DFT results

We ran DFT-PBE on NbAsP (C2/m) and found that its E_f is -0.6 eV atom⁻¹.
When W6MoN7 (P-6m2) is calculated with PET-MAD-S 1.6 (machine-learned potential), the E_f is -0.2 eV atom⁻¹.
We ran DFT (LDA) on vanadium(III) oxybromide (VOBr) (Pmmn) (remark: doubtful: it includes the strain energy of another functional's geometry) and found that its E_f is -2.0 eV atom⁻¹.
We ran DFT (r2SCAN) on GeSi2C2Sn (P3m1) (remark: doubtful: it includes the strain energy of another functional's geometry) and found that its E_f is 0.5 eV atom⁻¹.
When Cu2ScInW4O16 (C2) is calculated with DFT-PBE (remark: doubtful: it includes the strain energy of another functional's geometry), the E_f is -2.0 eV atom⁻¹.
We ran WC on HfNi2Si2 (I4/mmm) (remark: doubtful: it includes the strain energy of another functional's geometry) and found that its E_f is -0.8 eV atom⁻¹.
When RhTe2 (Pa-3) is calculated with DFT (r2SCAN), the E_f is -0.4 eV atom⁻¹.
We ran DFT (LDA) on ScNbS2Se2 (P3m1) and found that its E_f is -1.3 eV atom⁻¹.